Computed values

NaSiH₃ in P6₃mc by DFT (r2SCAN) → energy of formation -0.05 eV/atom
GeS2OF6 in P1 by r²SCAN+D4 → energy of formation -1.76 eV/atom
NbIr in Pnma by DFT (r2SCAN) → energy of formation -0.56 eV/atom
MgFe3C in R-3m by DFT (r2SCAN) → energy of formation 0.13 eV/atom
lithium manganese nitride (Li₂MnN₃) in Cmc2₁ by DFT (r2SCAN) → energy of formation -0.21 eV/atom
SnBrF in P4/nmm by r²SCAN+rVV10 → energy of formation -1.62 eV/atom
BaCeF6 in Cmme by r²SCAN+U → energy of formation -4.12 eV/atom
Cu₂(OH)Cl₃ in P-1 by r²SCAN+rVV10 → energy of formation -0.86 eV/atom
yttrium scandium arsenide (Y₄Sc₃As₃) in P6₃mc by DFT (PBE) → energy of formation -0.88 eV/atom
intermetallic Li₁₅Ga₄ in R-3m by DFT (PBE) → energy of formation -0.19 eV/atom
CaPb2TeO6 in P21/c by DFT (r2SCAN) → energy of formation -1.72 eV/atom
Cs₂Na(BF₄)F₂ in Amm2 by DFT (r2SCAN) → energy of formation -3.10 eV/atom
manganese tungsten chloride (MnWCl₇) in C2/m by r²SCAN+rVV10 → energy of formation -1.28 eV/atom
strontium tin hydride (Sr₃SnH₂) in Cmcm by DFT (r2SCAN) → energy of formation -0.71 eV/atom
Ra2SrMoO6 in R-3 by DFT (r2SCAN) → energy of formation -2.82 eV/atom
tetragonal Na₂ZnSnS₄ by HSEsol → energy of formation -0.94 eV/atom
La2MnVO6 in P21/c by hybrid DFT (HSE06) → energy of formation -3.02 eV/atom
chromium aluminum carbide (Cr₃AlC) in Pm-3m, spin-unpolarized by DFT (r2SCAN) → energy of formation 0.14 eV/atom
magnesium zirconium sulfide (MgZrS₂) in P6₃/mmc by DFT (PBE) → energy of formation -1.48 eV/atom
intermetallic Y₂Cu₆Zn₁₁ in R-3m by DFT (r2SCAN) → energy of formation -0.25 eV/atom
potassium lead oxide (K₂PbO₃) in Pnma by DFT (r2SCAN) → energy of formation -1.38 eV/atom
zinc beryllium selenide (ZnBe₃Se₄) in P-43m by r²SCAN+rVV10 → energy of formation -0.89 eV/atom
magnesium beryllium aluminum boride (MgBeAlB₁₃) in C2/m by DFT (r2SCAN) → energy of formation -0.03 eV/atom
barium aluminum selenide (BaAl₂Se₄) in P4/nbm by DFT (PBE) → energy of formation -1.32 eV/atom
lead hafnium oxide (PbHfO₃) in Pnma by DFT (PBE) → energy of formation -2.50 eV/atom
iron chloride (FeCl₂) in C2/m by r²SCAN+rVV10 → energy of formation -1.15 eV/atom; vs measured: FeCl2 (lawrencite, R-3m): formation enthalpy = -341.8 kJ/mol (298 K)
NaMn2InS4 in P-3m1 by DFT (r2SCAN) → energy of formation -1.10 eV/atom
intermetallic YbPaOs₂ in Fm-3m by DFT (r2SCAN) → energy of formation -0.19 eV/atom
potassium copper oxide (K₂Cu₃O₄) in C2/m by DFT (r2SCAN) → energy of formation -1.01 eV/atom
intermetallic ScPt₂Ga in Fm-3m by DFT (PBE) → energy of formation -0.95 eV/atom
K4H2S in R-3m by r²SCAN+rVV10 → energy of formation -0.63 eV/atom
mercury nickel oxide (HgNi₂O₄) in I4₁/a by r²SCAN+U → energy of formation -0.79 eV/atom